Calculations on RbKNaTlF$_{6}$ (space group P2$_{1}$) with HSEsol yield a calculated minimum vertical gap between the valence and conduction bands of 5.83 eV, a calculated band gap with SOC of 5.69 eV, a D$_{calc}$ of 4.43 g/cm^3 and an E$_{hull}$ (compound itself excluded from the hull) of 42 meV/atom.